{"formula": "chalcopyrite copper aluminum telluride", "xc": "HSE06, on the structure from r²SCAN+rVV10", "high-frequency dielectric constant (HSE06)": 7.80}
{"formula": "TiO", "sg": "P-62m", "xc": "PBEsol", "smallest principal value of the phonon-limited resistivity tensor at 300 K [μΩ·cm]": 23.67, "ratio of the resistivity along the least conductive direction to that along the most conductive": 1.00, "electrical resistivity of a square nanowire 8 nm wide at 300 K [μΩ·cm]": 56.3}
{"formula": "YbCdPb", "sg": "P-62m, no. 189", "xc": "r2SCAN", "intraband plasma energy at the r2SCAN level [eV]": 1.73, "electrical resistivity due to phonon scattering at 77 K, calculated with Ziman's formula and the r2SCAN functional [μΩ·cm]": 16.86, "r2SCAN relative temperature coefficient of the electron-phonon resistivity, d(ln ρ)/dT, at 300 K [% per K]": 0.339, "electron transport lifetime τtr at 300 K (Drude model, r2SCAN) [fs]": 22.2, "ratio of the resistivity along the least conductive direction to that along the most conductive": 1.83, "smallest principal value of the phonon-limited resistivity tensor at 300 K [μΩ·cm]": 51.31}
{"formula": "ordered LiGaTe0.5Se1.5", "sg": "C2, no. 5", "xc": "r²SCAN+rVV10", "cell volume per atom [A^3/atom]": 24.5}
{"formula": "Hg2ZrCl5", "sg": "I4/m, no. 87", "xc": "r²SCAN+D4", "cell volume per atom [A^3/atom]": 29.6}
{"formula": "RbNa2Au3P2", "sg": "R-3m, no. 166", "xc": "r²SCAN+rVV10", "calculated direct band gap [eV]": 0.63}
{"formula": "LuFeSn", "sg": "F-43m, no. 216", "xc": "r2SCAN", "maximum local magnetic moment [μ_B]": 2.52, "magnetization [T]": 0.00, "spin polarization ratio at the Fermi energy (absolute value) [%]": 0.0, "ferromagnetic stabilization energy relative to the lowest competing magnetic order [meV per magnetic atom]": -64}
{"formula": "Li2PtSe2", "sg": "Cmc21, no. 36", "xc": "HSE06", "calculated bandgap energy [eV]": 1.53}
{"formula": "MgAlGe", "sg": "P4/nmm, no. 129", "xc": "r²SCAN, from the optical spectrum", "free-carrier plasma energy [eV]": 6.96}
{"formula": "Cd8Te7Cl2", "sg": "Cm, no. 8", "xc": "r²SCAN+rVV10", "cell volume per atom [A^3/atom]": 34.8}
{"formula": "TlCu2Se2", "sg": "I4/mmm, no. 139", "xc": "isotropic Eliashberg theory in PBEsol", "superconducting critical temperature Tc from the isotropic Eliashberg equations [K]": 0.0}
{"formula": "CaAgGe", "sg": "P-62m, no. 189", "xc": "PET-OMAD", "isochoric thermal pressure coefficient γV (ML potential, 300 K) [MPa/K]": 4.69}
{"formula": "Pt5InGe", "sg": "P4/mmm", "xc": "phonons alone in r²SCAN, at 300 K", "r2SCAN electron mean free path at 300 K [nm]": 11.2}
{"formula": "6H-BTO", "xc": "HSE06", "calculated bandgap energy [eV]": 3.32, "expt.": "BaTiO3 (P4mm): band gap = 3.23 eV"}
{"formula": "Cu2ZnGeSe4", "sg": "I-4", "case": "gap: HSE06, wavelength: 954, thickness: 500", "xc": "r²SCAN with independent particles and HSE06's gap, at 954 nm", "954 nm refractive index": 3.43, "birefringence Δn at 954 nm": 0.053}
{"formula": "Ca2AuAs", "sg": "Fm-3m, no. 225", "xc": "r²SCAN, of the electrons alone, at long wavelengths", "refractive index": 5.240, "optical anisotropy Δn": 0.000}
{"formula": "Li2CaHfS4", "sg": "C2, no. 5", "xc": "r²SCANh", "net magnetization [μ_B/atom]": 0.00}
{"formula": "BaSiS3", "sg": "P-1", "xc": "r2SCAN", "net magnetization [μ_B/atom]": 0.00}
{"formula": "thorium dichloride (ThCl2)", "sg": "P-3m1, no. 164", "xc": "r²SCAN+rVV10", "smallest principal plasma frequency ħω_p [eV]": 0.33, "solar absorptance of a flat surface [%]": 50, "quasi-static Q_LSPR (−ε1/ε2) at 633 nm": 1.11, "spectral reflectance at 633 nm [%]": 61}
{"formula": "Ca2AuGe", "sg": "Amm2, no. 38", "xc": "PBEsol", "cell volume per atom [A^3/atom]": 23.9}
{"formula": "Na2LiI3", "sg": "Cmc21", "xc": "r²SCAN+rVV10", "net magnetization [μ_B/atom]": 0.00}
{"formula": "KTaOF4", "sg": "Immm", "xc": "r2SCAN", "enthalpy of formation [eV/atom]": -3.40}
{"formula": "lithium iron nitride (Li3FeN2)", "sg": "Ibam, no. 72", "xc": "r2SCAN", "maximum local magnetic moment [μ_B]": 2.97, "magnetization [T]": 0.00, "ferromagnetic stabilization energy relative to the lowest competing magnetic order [meV per magnetic atom]": -747}
{"formula": "Na3TiOF5", "sg": "P21, no. 4", "xc": "r2SCAN", "cell volume per atom [A^3/atom]": 12.5}